Calculated properties

- 2H-WS2 (P63/mmc), Au on W's site, with the pure elements as reservoirs: rev-vdW-DF2 with HSE06 band edges (remark: not checked against measurements) formation energy with Fermi level in mid gap 6.50 eV, most stable charge with Fermi level in mid gap -1 e